BaMo2As2 in R-3
functional: r²SCAN+rVV10
net magnetic moment μ: 0.00 μB/atom

tetragonal Zn₂GaSbN₄ in I-4
functional: PBEsol
net magnetic moment μ: 0.00 μB/atom

Ba2Rh3Pd in R-3m
functional: PBEsol
net magnetic moment μ: 0.00 μB/atom

trigonal SrGaSnH in P3m1
functional: r2SCAN
net magnetic moment μ: 0.00 μB/atom

Ca2SnS3 in P21/c
functional: HSE06
net magnetic moment μ: 0.00 μB/atom

rhombohedral Ru₃IrAs₁₂ in R-3
functional: r2SCAN
net magnetic moment μ: 0.00 μB/atom

tetragonal RbOs₂P₂ in I4/mmm
functional: r²SCAN+rVV10
net magnetic moment μ: 0.00 μB/atom

tetragonal YBeSi₃ in I4mm
functional: r2SCAN
net magnetic moment μ: 0.00 μB/atom

BaPd3Zn2 in P6/mmm
functional: r2SCAN
net magnetic moment μ: 0.00 μB/atom

rhombohedral CdInGaS₄ in R3m
functional: r²SCAN+rVV10
net magnetic moment μ: 0.00 μB/atom

KNbTe2 in P-6m2
functional: r²SCAN+rVV10
net magnetic moment μ: 0.00 μB/atom

LiCaAl2Si2 in P63/mmc
functional: PBEsol
net magnetic moment μ: 0.00 μB/atom